Computed values

O4SnZr (P2/c); HSEsol; net spin moment: 0.0 μB/atom
ErNbN2 (P63/mmc); r2SCAN+rVV10 (remark: 4f moments left out); net spin moment: 0.0 μB/atom
Zr4RhAg (P4/mmm); r²SCAN; net spin moment: 0.0 μB/atom
F6InNi (P-1); r²SCAN; net spin moment: 0.1 μB/atom
Ga3Ru4V (I4/mmm); r²SCAN; net spin moment: 0.0 μB/atom
AsMnPd2 (Fm-3m); r²SCAN; net spin moment: 1.1 μB/atom
GaO2Sn (R-3m); r²SCAN; net spin moment: 0.0 μB/atom
In3O5Rb (Pnma); r²SCAN; net spin moment: 0.0 μB/atom